{"compound": "In2Al3AsP4", "space_group": "R3m", "method": "HISS", "calculated lowest direct bandgap [eV]": 2.444, "mh* (harmonic average over directions) [mₑ]": 0.299}
{"compound": "trigonal MgBe7S5Se3", "space_group": "P3m1", "method": "DFT (r2SCAN)", "effective mass of electrons [mₑ]": 0.51}
{"compound": "fcc molybdenum", "method": "DFT (LDA)", "electronic density of states near the Fermi level (within about 0.2 eV) [states/eV per atom]": 1.220, "avg. Fermi velocity vF [10⁵ m/s]": 5.710}
{"compound": "orthorhombic Ni3Rh3Al2", "space_group": "Pmmm", "method": "DFT (PBEsol)", "net spin moment [μB per atom]": 0.1}